Computed values

IrNi (R-3m) / r2SCAN / volume 12.6 Å³ per atom
ordered MoAs0.5P0.5 (Imm2) / LAK / volume 15.7 Å³ per atom
Sr2LaRuO6 (P-1) / r2SCAN (remark: not the ground state) / volume 14.7 Å³ per atom
Al4Se3SH4 (P1) / r2SCAN+D3(BJ) / volume 20.7 Å³ per atom